Calculated properties

Within DFT (r2SCAN), a neutral O monovacancy in IrSc2O6 (P321) is found to have a change in net spin moment caused by a single vacancy of 0.11 Bohr magnetons. Within DFT (r2SCAN), a neutral Hf monovacancy in Ga3Hf5 (P6_3/mcm) is found to have a change in net spin moment caused by a single vacancy of -3.68 Bohr magnetons.